Calculated properties

HSE06 predicts that V<sub>Si</sub> in zinc-blende silicon carbide (spin-polarized, total moment 0 μB at charge state 0 and 1 μB at charge state -1, not the lowest-energy structure but a metastable one at charge state -1) (remark: the spin is unsure; may be a broken-symmetry spin state) has a (0/-) thermodynamic transition level above the valence band edge of 1.59 eV and a (0/-) thermodynamic transition level below the conduction band edge of 0.63 eV.